Calculated properties

monoclinic In<sub>4</sub>NP<sub>2</sub>As [Pm] was studied in GFN1-xTB (tight binding), where its polycrystalline shear modulus in the Voigt-Reuss-Hill approximation equals 20.86 GPa, its E<sub>VRH</sub> equals 56.27 GPa, its Poisson's ratio ν<sub>H</sub> in the Hill approximation equals 0.349, its theoretical Vickers hardness (H<sub>v</sub>, empirical model) equals 3.150 GPa, its aggregate compressional wave velocity V<sub>P</sub> equals 4.148 km/s and its shear sound speed (polycrystalline) equals 1.999 km/s.

GdCoIn5 [P4/mmm] was studied in PET-OMat-S (machine-learned potential), where its polycrystalline shear modulus in the Voigt-Reuss-Hill approximation equals 38.58 GPa, its E<sub>VRH</sub> equals 96.69 GPa, its elastic constant C<sub>11</sub> equals 116.1 GPa, its elastic constant C<sub>12</sub> equals 32.06 GPa, its elastic constant C<sub>13</sub> equals 43.43 GPa and its elastic constant C<sub>33</sub> equals 118.4 GPa.

rhombohedral ordered Mg<sub>0.25</sub>Cd<sub>0.75</sub>S<sub>0.5</sub>Se<sub>0.5</sub> [R3m] was studied in PET-MAD-S 1.6 (machine-learned potential), where its polycrystalline shear modulus in the Voigt-Reuss-Hill approximation equals 35.29 GPa, its E<sub>VRH</sub> equals 91.00 GPa, its elastic constant C<sub>11</sub> equals 119.0 GPa, its elastic constant C<sub>12</sub> equals 47.67 GPa, its elastic constant C<sub>13</sub> equals 48.31 GPa and its elastic constant C<sub>33</sub> equals 121.6 GPa.

Within SevenNet-0 (machine-learned potential), monoclinic magnesium scandium chromium oxide Mg<sub>2</sub>ScCrO<sub>6</sub> [C2/m] is found to have a polycrystalline shear modulus in the Voigt-Reuss-Hill approximation of 62.05 GPa, an E<sub>VRH</sub> of 163.6 GPa, a Poisson's ratio ν<sub>H</sub> in the Hill approximation of 0.318, an aggregate compressional wave velocity V<sub>P</sub> of 7.884 km/s, a shear sound speed (polycrystalline) of 4.073 km/s and a θ<sub>D</sub> from elastic constants of 615.6 K.

Within PET-OMat-S (machine-learned potential), Ti2FeIr2CuGa2 [I-4] is found to have a polycrystalline shear modulus in the Voigt-Reuss-Hill approximation of 70.23 GPa, an E<sub>VRH</sub> of 186.6 GPa, a maximum zone-centre vibrational frequency of the computational cell of 311.0 1/cm, a ΔE relative to the P-4m2 ordered structure (100% unlike pairs) of 23.92 meV/atom, a Poisson's ratio ν<sub>H</sub> in the Hill approximation of 0.329 and an aggregate compressional wave velocity V<sub>P</sub> of 4.984 km/s.

tetragonal tungsten arsenide WAs [P4/nmm] (using the WSi cell parameters) was studied in MACE-MPA-0 (machine-learned potential), where its polycrystalline shear modulus in the Voigt-Reuss-Hill approximation equals 190.3 GPa, its E<sub>VRH</sub> equals 502.7 GPa, its elastic constant C<sub>11</sub> equals 670.6 GPa, its elastic constant C<sub>12</sub> equals 394.8 GPa, its elastic constant C<sub>13</sub> equals 367.0 GPa and its elastic constant C<sub>33</sub> equals 619.2 GPa.

tetragonal In<sub>4</sub>GeBi<sub>2</sub>Te [I-42m] was studied in PET-OMAD-S+D3(BJ) (machine-learned potential), where its polycrystalline shear modulus in the Voigt-Reuss-Hill approximation equals 13.19 GPa, its E<sub>VRH</sub> equals 35.72 GPa, its elastic constant C<sub>11</sub> equals 52.56 GPa, its elastic constant C<sub>12</sub> equals 35.55 GPa, its elastic constant C<sub>13</sub> equals 34.73 GPa and its elastic constant C<sub>33</sub> equals 52.42 GPa.

rhombohedral lithium ruthenium sulfide LiRuS<sub>3</sub> [R-3] was studied in SevenNet-l3i5 (machine-learned potential), where its polycrystalline shear modulus in the Voigt-Reuss-Hill approximation equals 15.94 GPa, its E<sub>VRH</sub> equals 42.98 GPa, its elastic constant C<sub>11</sub> equals 95.51 GPa, its elastic constant C<sub>12</sub> equals 57.14 GPa, its elastic constant C<sub>13</sub> equals 34.39 GPa and its elastic constant C<sub>33</sub> equals 41.45 GPa.

Within rVV10, triclinic C<sub>6</sub>H<sub>18</sub>N<sub>8</sub>O<sub>6</sub>S<sub>2</sub> [P-1] is found to have a polycrystalline shear modulus in the Voigt-Reuss-Hill approximation of 9.93 GPa, an E<sub>VRH</sub> of 26.17 GPa and a Poisson's ratio ν<sub>H</sub> in the Hill approximation of 0.317.

Within DFT-PBEsol, hexagonal magnesium zirconium telluride MgZrTe<sub>2</sub> [P6<sub>3</sub>/mmc] is found to have a polycrystalline shear modulus in the Voigt-Reuss-Hill approximation of 35.94 GPa, an E<sub>VRH</sub> of 91.97 GPa, an elastic constant C<sub>11</sub> of 102.5 GPa, an elastic constant C<sub>12</sub> of 43.80 GPa and an elastic constant C<sub>13</sub> of 54.89 GPa.

Within r²SCAN+D3(BJ), cubic calcium hexaboride [Pm-3m] is found to have a polycrystalline shear modulus in the Voigt-Reuss-Hill approximation of 93.58 GPa, an E<sub>VRH</sub> of 234.3 GPa, an elastic constant C<sub>11</sub> of 459.9 GPa, an elastic constant C<sub>12</sub> of 6.29 GPa, an elastic constant C<sub>44</sub> of 46.69 GPa and a Poisson's ratio ν<sub>H</sub> in the Hill approximation of 0.252. When it is measured, the Young's modulus is 451.11 GPa (293 K).

tetragonal lithium tetrachlorogallate [I-4] was studied in DFT-PBEsol, where its polycrystalline shear modulus in the Voigt-Reuss-Hill approximation equals 2.89 GPa, its E<sub>VRH</sub> equals 7.35 GPa, its elastic constant C<sub>11</sub> equals 7.78 GPa, its elastic constant C<sub>12</sub> equals 2.15 GPa and its elastic constant C<sub>13</sub> equals 6.29 GPa.